Simulation summary

NbPdAl [I4mm]; PBEsol+DMFT; largest paramagnetic-state d-shell local moment at long times: 0.055 μ_B; max. instantaneous d moment: 1.747 μ_B; quasiparticle mass renormalisation: 1.083
Mn₂AuC [C2/m]; PBEsol+DMFT; largest paramagnetic-state d-shell local moment at long times: 2.458 μ_B; max. instantaneous d moment: 2.924 μ_B
SrZrPd₂ [P4/mmm]; PBEsol+DMFT; largest paramagnetic-state d-shell local moment at long times: 0.011 μ_B; max. instantaneous d moment: 0.692 μ_B; quasiparticle mass renormalisation: 1.005
K2NbRuO6 [P4/mmm]; PBEsol+DMFT; largest paramagnetic-state d-shell local moment at long times: 2.000 μ_B; max. instantaneous d moment: 2.418 μ_B
TaMoSi₂As₂ [P4mm]; PBEsol+DMFT; largest paramagnetic-state d-shell local moment at long times: 0.128 μ_B; max. instantaneous d moment: 1.729 μ_B; quasiparticle mass renormalisation: 1.064
Co₂AlSi₂ [P-3m1]; PBEsol+DMFT; largest paramagnetic-state d-shell local moment at long times: 0.021 μ_B; max. instantaneous d moment: 1.285 μ_B; quasiparticle mass renormalisation: 1.184
TiGaSi [Cmcm], +1.6% uniaxial strain along [010]; PBEsol+DMFT; largest paramagnetic-state d-shell local moment at long times: 0.111 μ_B; max. instantaneous d moment: 1.637 μ_B; quasiparticle mass renormalisation: 1.128
rutile NbO₂ [P4₂/mnm]; PBEsol+DMFT; largest paramagnetic-state d-shell local moment at long times: 0.142 μ_B; max. instantaneous d moment: 1.439 μ_B; quasiparticle mass renormalisation: 1.167
D022 VPt3 [I4/mmm]; PBEsol+DMFT; largest paramagnetic-state d-shell local moment at long times: 0.659 μ_B; max. instantaneous d moment: 1.976 μ_B; quasiparticle mass renormalisation: 1.412
KSc₂FeO₆ [R-3]; PBEsol+DMFT; largest paramagnetic-state d-shell local moment at long times: 2.868 μ_B; max. instantaneous d moment: 3.130 μ_B
Ag₂Rh₃Zn [P4/mmm]; PBEsol+DMFT; largest paramagnetic-state d-shell local moment at long times: 0.368 μ_B; max. instantaneous d moment: 1.277 μ_B; quasiparticle mass renormalisation: 1.393
VIrCo [P6₃/mmc]; PBEsol+DMFT; largest paramagnetic-state d-shell local moment at long times: 0.161 μ_B; max. instantaneous d moment: 1.836 μ_B; quasiparticle mass renormalisation: 1.274
MnFe₅P [P4/mmm]; PBEsol+DMFT; largest paramagnetic-state d-shell local moment at long times: 0.828 μ_B; max. instantaneous d moment: 2.193 μ_B; quasiparticle mass renormalisation: 1.986
V₂GaC [R-3m]; PBEsol+DMFT; largest paramagnetic-state d-shell local moment at long times: 0.160 μ_B; max. instantaneous d moment: 1.800 μ_B; quasiparticle mass renormalisation: 1.226
Ba₂TiS₂Te₂ [I4/mmm]; PBEsol+DMFT; largest paramagnetic-state d-shell local moment at long times: 0.042 μ_B; max. instantaneous d moment: 1.483 μ_B; quasiparticle mass renormalisation: 1.055
NbCrN [P4/nmm], -1% uniaxial strain along [001]; PBEsol+DMFT; largest paramagnetic-state d-shell local moment at long times: 0.094 μ_B; max. instantaneous d moment: 1.912 μ_B; quasiparticle mass renormalisation: 1.216
Co₃IrGeSi₃ [R3]; PBEsol+DMFT; largest paramagnetic-state d-shell local moment at long times: 0.086 μ_B; max. instantaneous d moment: 1.332 μ_B; quasiparticle mass renormalisation: 1.282
AgMn₂InTe₄ [I-42m], ε_biax = -0.75% in the (001) plane; PBEsol+DMFT; largest paramagnetic-state d-shell local moment at long times: 4.814 μ_B; max. instantaneous d moment: 4.834 μ_B
TiCo₂Al [Fm-3m], with the lattice vectors of TiAg₂Al; PBEsol+DMFT; largest paramagnetic-state d-shell local moment at long times: 0.739 μ_B; max. instantaneous d moment: 1.616 μ_B; quasiparticle mass renormalisation: 2.828
ordered LiNbSe₁.₅Te₀.₅ [P3m1]; PBEsol+DMFT; largest paramagnetic-state d-shell local moment at long times: 0.062 μ_B; max. instantaneous d moment: 1.723 μ_B
CaMoAsO₆ [P312]; PBEsol+DMFT; largest paramagnetic-state d-shell local moment at long times: 0.655 μ_B; max. instantaneous d moment: 1.633 μ_B; quasiparticle mass renormalisation: 2.032
MoSi2 [P4/mmm]; PBEsol+DMFT; largest paramagnetic-state d-shell local moment at long times: 0.131 μ_B; max. instantaneous d moment: 1.698 μ_B; quasiparticle mass renormalisation: 1.080
V₃Mo [P4/mmm]; PBEsol+DMFT; largest paramagnetic-state d-shell local moment at long times: 0.403 μ_B; max. instantaneous d moment: 1.924 μ_B; quasiparticle mass renormalisation: 1.298
TiAgCo₄ [F-43m]; PBEsol+DMFT; largest paramagnetic-state d-shell local moment at long times: 0.600 μ_B; max. instantaneous d moment: 1.636 μ_B; quasiparticle mass renormalisation: 2.024